Calculated properties

With r2SCAN+U, we obtain for CrCsF<sub>6</sub>Ga (Imma) a site-resolved magnetic moment (Cr) of 3.14 μB.
With r2SCAN, we obtain for Ba<sub>2</sub>GaIrO<sub>6</sub> (Fm-3m) a site-resolved magnetic moment (Ir) of 0.79 μB and a site-resolved magnetic moment (O) of 0.14 μB.
With r2SCAN+rVV10, we obtain for CeK<sub>2</sub>Se<sub>4</sub>Tl (P2/m) a site-resolved magnetic moment (Ce) of 0.75 μB.
With r2SCAN, we obtain for BaCo<sub>2</sub>P<sub>2</sub> (I4/mmm) a site-resolved magnetic moment (Co) of 0.56 μB.
Calculations on BCoV (Cmcm) with r2SCAN yield a site-resolved magnetic moment (V) of 0.08 μB and a site-resolved magnetic moment (Co) of 1.74 μB.
Calculations on AlMgSr (Imm2) with r2SCAN yield a site-resolved magnetic moment (Mg) of 0.03 μB.
With r2SCAN+U, we obtain for NiO<sub>8</sub>Se<sub>2</sub>Sr (R-3) a site-resolved magnetic moment (Ni) of 1.73 μB.
With r2SCAN, we obtain for Sr2CaAmO6 (P21/c) a site-resolved magnetic moment (Am) of 3.20 μB.
With r2SCAN, we obtain for CuNpS<sub>3</sub>Sr (Cmcm) a site-resolved magnetic moment (Np) of 3.64 μB.
With r2SCAN+rVV10, we obtain for Fr<sub>4</sub>O<sub>4</sub>Pt (I4/m) a site-resolved magnetic moment (Pt) of 0.65 μB and a site-resolved magnetic moment (O) of 0.26 μB.
Calculations on OTeV (Pmmn) with r2SCAN+rVV10 yield a site-resolved magnetic moment (V) of 1.37 μB, a site-resolved magnetic moment (O) of -0.04 μB and a site-resolved magnetic moment (Te) of -0.19 μB.
Calculations on CoPd<sub>2</sub> (I4/mmm) with r2SCAN yield a site-resolved magnetic moment (Co) of 2.25 μB and a site-resolved magnetic moment (Pd) of 0.31 μB.